formula, system, theory, remark, BE(Hf 4f7/2) relative to E_vac of the surface prior to adsorption (single-line experimental calibration) [eV]
amorphous HfO2 with a surface OH density of 6.7 nm⁻², "surface Hf atom (bonded to 6 O, and to N of the adsorbate; 3.2 Å below the adsorbate-free surface's top heavy atom) beside intact adsorbed tBuNH2, adsorbate coverage of 0.84 per nm²", HSE06 ΔSCF on r2SCAN+rVV10 geometries, "its lab check passed, but had no case like this; one small patch, and a learned potential made the glass; its calibration, in a metal, may not carry over; less sure for a transition metal in a compound", 20.72